Simulation summary

Ti₁₀VSb₅ in C2, neutral vanadium antisite on the Sb site (next to 10 Ti), 32-atom simulation cell, with respect to the elemental phases by optB88-vdW (remark: doubtful: it includes the strain energy of another functional's geometry) => E_form 1.86 eV
Mn₃Rh, (111) film, roughly 8 Å in thickness, outermost Mn sites occupied by Fe by HSE => computed band gap 0.00 eV
V₄Cr₃Mo₂ in Cm by SevenNet-l3i5 (machine-learned potential) => S-wave velocity of the polycrystalline material 2.459 km/s, Debye temperature (elastic) 350.6 K
NbRu₃Ge₂ in P4/mmm, Ge(Nb) (q = 0) center, 24-atom simulation cell, with respect to the elemental phases by GGA-PBEsol (remark: doubtful) => E_form -0.21 eV